Simulation summary

Q: What does DFT (r2SCAN) give for C on As's site at the perfect screw dislocation in GaAs (F-43m) (Burgers vector 1/2⟨110⟩, line along ⟨110⟩, core structure: glide set, reconstructed with a double period, one defect per 16.0 Å of line) (remark: this method missed its lab check in Si)?
A: The binding energy to the dislocation (positive if they attract, charge -1) is 0.26 eV.

Task: estimate the dielectric-dependent r2SCAN hybrid on r2SCAN geometries result for Bi_Si at a Lomer edge dislocation in cubic Si (Fd-3m, #227) (Burgers vector 1/2⟨110⟩, line along ⟨110⟩, glide plane (001), core structure: 5/7 ring, one defect per 15.4 Å of line) (remark: the same calculation in r2SCAN missed its lab check; the crystal between the cell's cores is strongly sheared).
Answer: binding energy to the dislocation (positive if they attract, charge +1) 0.96 eV

Task: estimate the HSE06 on r2SCAN geometries result for Ni_i at the Si-terminated core of the 90° Shockley partial of a basal-plane dislocation in hexagonal SiC (P63mc, #186) (4H polytype, Burgers vector 1/3⟨1-100⟩, line along ⟨11-20⟩, glide plane (0001), core structure: glide set, with the double-period reconstruction, one defect per 12.3 Å of line) (remark: the same calculation in r2SCAN missed its lab check in Si).
Answer: binding energy to the dislocation (positive if they attract, charge 0) 1.45 eV and binding energy to the dislocation (positive if they attract, charge +1) 2.14 eV

Q: What does RPBE on PBEsol geometries give for silver replacing molybdenum at the 71-degree mixed (1/2)⟨111⟩ dislocation in cubic Mo (Im-3m, #229) (Burgers vector 1/2⟨111⟩, line along ⟨111⟩, glide plane (110), one defect per 8.1 Å of line) (remark: the same calculation in r2SCAN missed its lab check in other metals)?
A: The binding energy to the dislocation (positive if they attract) is 0.91 eV.

Q: What does r2SCAN on PBEsol geometries give for substitutional In on the Al site at the 1/2⟨110⟩ edge dislocation in cubic Al (Fm-3m, #225) (Burgers vector 1/2⟨110⟩, line along ⟨112⟩, glide plane (111), one defect per 9.8 Å of line) (remark: this method missed its lab check)?
A: The binding energy to the dislocation (positive if they attract) is 0.43 eV.

Task: estimate the DFT (PBEsol) result for Y on Ru's site at the prismatic ⟨a⟩ edge dislocation in Ru (P63/mmc) (Burgers vector 1/3⟨11-20⟩, line along [0001], glide plane (1-100), one defect per 8.5 Å of line) (remark: the same calculation in r2SCAN missed its lab check in other metals).
Answer: binding energy to the dislocation (positive if they attract) 3.59 eV

Task: estimate the DFT (r2SCAN) result for B substituting for Ge at the 90° Shockley partial in cubic Ge (Fd-3m, #227) (Burgers vector 1/6⟨112⟩, line along ⟨110⟩, glide plane (111), core structure: glide set, with the double-period reconstruction, one defect per 16.1 Å of line) (remark: this method missed its lab check in Si).
Answer: binding energy to the dislocation (positive if they attract, Fermi level 0.02 eV above the valence band) 0.36 eV and binding energy to the dislocation (positive if they attract, Fermi level 0.24 eV above the valence band) 0.36 eV

Task: estimate the DFT (PBEsol) result for H in an interstitial site at the mixed dislocation with b = (1/2)⟨111⟩ and a 71° angle between line and Burgers vector in cubic W (Im-3m, #229) (Burgers vector 1/2⟨111⟩, line along ⟨111⟩, glide plane (110), one defect per 8.2 Å of line) (remark: the same calculation in r2SCAN missed its lab check).
Answer: binding energy to the dislocation (positive if they attract) 0.90 eV

Task: estimate the DFT (PBEsol) result for substitutional Si on the Ta site at the 1/2⟨111⟩ edge dislocation in cubic Ta (Im-3m, #229) (Burgers vector 1/2⟨111⟩, line along ⟨112⟩, glide plane (110), one defect per 8.0 Å of line) (remark: the same calculation in r2SCAN missed its lab check).
Answer: binding energy to the dislocation (positive if they attract) 1.02 eV

Task: estimate the r2SCAN on PBEsol geometries result for Fe on Cu's site at the 1/2⟨110⟩ 60° dislocation in Cu (Fm-3m) (Burgers vector 1/2⟨110⟩, line along ⟨110⟩, glide plane (111), one defect per 7.6 Å of line) (remark: this method missed its lab check; only the best place tried, as it's hardly bound or is repelled).
Answer: binding energy to the dislocation (positive if they attract) 0.07 eV

Q: What does DFT (PBEsol) give for Hf solute substituting for Rh at the 60° dislocation with Burgers vector 1/2⟨110⟩ in cubic Rh (Fm-3m, #225) (Burgers vector 1/2⟨110⟩, line along ⟨110⟩, glide plane (111), one defect per 8.0 Å of line) (remark: the same calculation in r2SCAN missed its lab check in other metals)?
A: The binding energy to the dislocation (positive if they attract) is 0.70 eV.

Task: estimate the DFT (PBEsol) result for Ga solute substituting for Ir at the 60° dislocation with Burgers vector 1/2⟨110⟩ in cubic Ir (Fm-3m, #225) (Burgers vector 1/2⟨110⟩, line along ⟨110⟩, glide plane (111), one defect per 8.1 Å of line) (remark: the same calculation in r2SCAN missed its lab check in other metals).
Answer: binding energy to the dislocation (positive if they attract) 0.59 eV

Task: estimate the HSE06 on r2SCAN geometries result for the N vacancy at the threading edge (a-type) dislocation in hexagonal GaN (P63mc, #186) (Burgers vector 1/3⟨11-20⟩, line along [0001], glide plane (1-100), core structure: 5/7 ring, one defect per 10.4 Å of line) (remark: the same calculation in r2SCAN missed its lab check in Si).
Answer: binding energy to the dislocation (positive if they attract, charge +1) 2.58 eV

Q: What does RPBE give for Cr on Fe's site at the 1/2⟨111⟩ edge dislocation in Fe (Im-3m) (Burgers vector 1/2⟨111⟩, line along ⟨112⟩, glide plane (110), one defect per 7.0 Å of line) (remark: the same calculation in r2SCAN missed its lab check; only the best place tried, as it's hardly bound or is repelled; functionals differ widely in iron)?
A: The binding energy to the dislocation (positive if they attract) is -0.04 eV.